Calculated properties

r²SCAN run on thorium osmium telluride Th3OsTe2 (#62), (101) surface plane finished: work function φ = 4.03 eV
r²SCAN run on Fe-Al compound Fe3Al8 (#15), (201) surface plane finished: work function φ = 4.42 eV
r²SCAN run on zirconium gallium sulfide Zr4Ga2S (#12), (20-3) surface plane finished: work function φ = 3.73 eV
r²SCAN run on CaCu5-type lanthanum pentanickel(11-21) slab (#191) finished: work function φ = 3.73 eV; vs observed: LaNi5 (phase not stated): work function 3.47 eV (1200 to 1450 K, thermionic, at maximum emission current, thermionic emission)
r2SCAN+rVV10 run on Sr-Zn-Bi compound SrZnBi2 (#63), (112) surface plane finished: work function φ = 3.75 eV
r²SCAN run on La-Mg-Ni compound LaMg4Ni (#51), (211) surface plane, non-spin-polarized finished: work function φ = 3.46 eV
r²SCAN run on Zr-Al-Sn compound Zr5AlSn2 (#140), (001) surface plane finished: work function φ = 3.64 eV
r2SCAN+rVV10 run on AsGeTe(100) slab (#12) finished: work function φ = 4.20 eV
r²SCAN run on Mo-Zn compound MoZn7 (#225), (110) surface plane finished: work function φ = 4.27 eV
r²SCAN run on GeSc4Se2(011) slab (#63) finished: work function φ = 2.93 eV
r2SCAN+rVV10 run on Ta-Os compound Ta8Os (#148), (11-20) surface plane finished: work function φ = 4.05 eV
r²SCAN run on Zr-Nb-Sn compound ZrNbSn (#139), (001) surface plane finished: work function φ = 3.59 eV